DFT results

LaPt₂Si (116) (I4₁/amd, tetragonal) by r²SCAN -> WF 3.72 eV
RaCuAl4Si2 (R-3m), (0001) surface by r²SCAN -> WF 1.87 eV
Nb₇Mo₂C₈ (101) (C2/m, monoclinic) by r²SCAN -> WF 3.83 eV
Mg₂Cu (011) (Fddd, orthorhombic) by r²SCAN -> WF 3.74 eV
Ca₉Ge₂S₈ (001) (P2₁/m, monoclinic) by r²SCAN -> WF 3.14 eV
La₅Si₃ (10-12) (P6₃/mcm, hexagonal) by r²SCAN -> WF 2.90 eV
Ti₂CuO (001) (P4/nmm, tetragonal) by r²SCAN -> WF 2.05 eV
HoPt (Cmcm), (111) surface by r²SCAN -> WF 3.48 eV
FeIr₈ (100) (I4/mmm, tetragonal) by r²SCAN -> WF 4.93 eV
Y2C2Te (C2/m), (100) surface by r2SCAN+rVV10 -> WF 3.44 eV
Li₄Sc₃Zr₇Ir₈Cu₃Sn₆Sb₄ (010) (Cm, monoclinic) by r²SCAN -> WF 3.60 eV
YPtAs (P63/mmc), (0001) surface by r²SCAN -> WF 2.20 eV